First-principles data

- amorphous InGaZnO₄ quenched at 3 K/ps, O atom (of a hydroxyl; neighbours Zn at 1.93 Å (which has 4 O), Zn at 2.04 Å (4 O), In at 2.23 Å (6 O); H at 0.999 Å; 1.0 Å from the defect) at interstitial H (charge -1; as a hydroxyl; nearest metals Ga at 2.3 Å, Zn at 2.5 Å, Zn at 2.6 Å, In at 3.0 Å and Zn at 3.1 Å): LAK ΔSCF on r2SCAN geometries (remark: a learned potential made the glass; it may ionize in a larger cell; metals trap two of the electrons, and in HSE06 such forms are almost never as stable as charge +1; without the cell's charged background, about 0.2 eV higher per unit of positive charge) O 1s core-level binding energy shift relative to the O average in the defect-free film 0.83 eV